{"compound": "vapor-phase conversion of SiH2ClCH2CH3 and Zn(C2H5)2 into SiH2(CH2CH3)2 and Zn(C2H5)Cl by exchange of ligands", "method": "ωB97X-D3(BJ)", "Δ_rS(298 K, 1 bar) [J/(mol K)]": -17.5, "ΔZPE of reaction [kJ/mol]": 2.8}